First-principles data

DFT-LDA run on triclinic C6H8B2O4 (space group P-1), (010) biaxial strain, ε = -1.2% (remark: doubtful) finished: direction-averaged hole mass mh (harmonic mean) = 1.714 mₑ
GGA-PBEsol run on monoclinic Ba2SiSSe3 (space group P21/m) (remark: doubtful) finished: direction-averaged hole mass mh (harmonic mean) = 0.446 mₑ
r2SCAN+D4 run on C6H8As2 (space group P21/c) finished: direction-averaged hole mass mh (harmonic mean) = 0.474 mₑ
r2SCAN meta-GGA run on hexagonal silica (space group P6322), -2.4% [11-20] uniaxial strain, lateral dimensions fixed (remark: doubtful: the cells may differ in a second way, such as a distortion that only some of them made, so their differences needn't come from the stated change) finished: direction-averaged hole mass mh (harmonic mean) = 1.992 mₑ, E(ε) − E(0) = 1.031 meV/atom, uniaxial stress (tension positive) = -0.852 GPa
DFT-LDA run on monoclinic CHN5O3 (space group Cc) (remark: doubtful) finished: direction-averaged hole mass mh (harmonic mean) = 3.445 mₑ
GGA-PBEsol run on monoclinic cadmium mercury zinc telluride (Cd3Hg2ZnTe6) (space group Cm) (remark: doubtful: the gap is so narrow that the bands may be inverted) finished: direction-averaged hole mass mh (harmonic mean) = 0.062 mₑ
r2SCAN meta-GGA run on tetragonal Rb2SnClBr5 (space group I4mm) (remark: doubtful) finished: direction-averaged hole mass mh (harmonic mean) = 1.152 mₑ
GGA-PBEsol run on monoclinic LaY3Ge2Mo2O16 (space group C2), (010) biaxial strain, ε = -1.5% (remark: doubtful) finished: direction-averaged hole mass mh (harmonic mean) = 3.808 mₑ
MGGAC run on tetragonal LaAlOSe2 (space group P4/nmm) finished: direction-averaged hole mass mh (harmonic mean) = 0.546 mₑ
r2SCAN meta-GGA run on Na3Sr3Sb2Bi (space group P-62m) finished: direction-averaged hole mass mh (harmonic mean) = 0.310 mₑ, Hill-averaged shear modulus GH = 23.44 GPa, polycrystalline Young's modulus (Hill) = 56.12 GPa, elastic stiffness constant C11 = 56.90 GPa, elastic stiffness constant C12 = 13.97 GPa
HLE17 run on 6H-silicon carbide (space group P63mc), under +0.75% shear between [1-100] and [11-20] finished: direction-averaged hole mass mh (harmonic mean) = 0.625 mₑ, median energy of optical transitions = 8.157 eV [lab value: unstrained SiC (6H, P63mc): hole mass = 1 m_e (single overall value)]
revTPSS run on trigonal tin platinum sulfide (Sn2PtS6) (space group P-3m1) finished: direction-averaged hole mass mh (harmonic mean) = 2.330 mₑ
optB86b-vdW run on triclinic C2H6N10O2 (space group P-1) (remark: doubtful) finished: direction-averaged hole mass mh (harmonic mean) = 5.928 mₑ
GGA-PBEsol run on A-lanthanum oxide (remark: doubtful) finished: direction-averaged hole mass mh (harmonic mean) = 1.557 mₑ
TPSS run on orthorhombic magnesium titanate (space group Cmcm), using the MgSiO3 cell parameters finished: direction-averaged hole mass mh (harmonic mean) = 0.729 mₑ
r2SCAN meta-GGA run on tetragonal beryllium manganese sulfide (BeMnS2) (space group I-42d) finished: direction-averaged hole mass mh (harmonic mean) = 1.949 mₑ, largest local spin magnetic moment μ_spin = 4.279 μB, median energy of optical transitions = 6.884 eV
GGA-PBEsol run on rhombohedral double perovskite Ba2BiTaO6 (remark: doubtful) finished: direction-averaged hole mass mh (harmonic mean) = 0.412 mₑ
GGA-PBEsol run on Ba3PbO4 (space group Cmmm) finished: direction-averaged hole mass mh (harmonic mean) = 0.677 mₑ, Hill-averaged shear modulus GH = 38.10 GPa, polycrystalline Young's modulus (Hill) = 99.13 GPa, VRH Poisson's ratio = 0.301, polycrystalline longitudinal elastic wave velocity vl = 4.320 km s⁻¹
r2SCAN meta-GGA run on monoclinic Li4Pb2S5O (space group Cm), using the Li4Ge2S5O cell parameters finished: direction-averaged hole mass mh (harmonic mean) = 0.876 mₑ
GGA-PBEsol run on orthorhombic potassium sodium phosphide (KNa2P) (space group Pmmn) (remark: doubtful: the gap is so narrow that the bands may be inverted) finished: direction-averaged hole mass mh (harmonic mean) = 0.225 mₑ
mBJ run on Ba2TlNbO6 (space group R-3), +1.6% uniaxial strain along [0001], other dimensions held (remark: doubtful) finished: direction-averaged hole mass mh (harmonic mean) = 0.771 mₑ
MS2 run on orthorhombic SbNO (space group I212121), -4.5% [001] uniaxial strain, lateral dimensions fixed finished: direction-averaged hole mass mh (harmonic mean) = 3.403 mₑ
LMBJ run on BaSrZnP2 (space group Cmc21) finished: direction-averaged hole mass mh (harmonic mean) = 0.444 mₑ
r2SCAN meta-GGA run on tetragonal Ta2Pt2AlIn intermetallic (space group P-4m2) (remark: doubtful) finished: direction-averaged hole mass mh (harmonic mean) = 0.224 mₑ
r2SCAN meta-GGA run on orthorhombic ordered CdS0.25Se0.75 (space group Pmm2) finished: direction-averaged hole mass mh (harmonic mean) = 0.280 mₑ, Hill-averaged shear modulus GH = 15.69 GPa, polycrystalline Young's modulus (Hill) = 42.89 GPa, VRH Poisson's ratio = 0.367, polycrystalline longitudinal elastic wave velocity vl = 3.736 km s⁻¹
DFT-LDA run on orthorhombic gallium(II) sulfide (space group Pnnm) finished: direction-averaged hole mass mh (harmonic mean) = 0.637 mₑ, Hill-averaged shear modulus GH = 33.61 GPa, polycrystalline Young's modulus (Hill) = 81.22 GPa, VRH Poisson's ratio = 0.208, polycrystalline longitudinal elastic wave velocity vl = 4.529 km s⁻¹
r2SCAN+D3(BJ) run on monoclinic C5H12N2S (space group P21/c) finished: direction-averaged hole mass mh (harmonic mean) = 3.255 mₑ
DFT-LDA run on wurtzite MgTe (space group P63mc), +5.4% shear strain between [1-100] and [11-20] finished: direction-averaged hole mass mh (harmonic mean) = 0.451 mₑ
revTPSS run on hexagonal RbAlAsH (space group P63mc) finished: direction-averaged hole mass mh (harmonic mean) = 0.358 mₑ
r2SCAN meta-GGA run on MgHg2Zn2S5 (space group C2221) finished: direction-averaged hole mass mh (harmonic mean) = 0.417 mₑ
GGA-PBEsol run on trigonal mercury selenide (space group P3221), +2.4% [1-100] uniaxial strain (remark: doubtful: two programs disagree under PBEsol) finished: direction-averaged hole mass mh (harmonic mean) = 1.385 mₑ [lab value: unstrained HgSe (zinc blende, F-43m): hole mass = 0.78 m_e (single value)]
r2SCAN+D3(BJ) run on triclinic C6H11NSe5 (space group P1), under 6 GPa finished: direction-averaged hole mass mh (harmonic mean) = 1.667 mₑ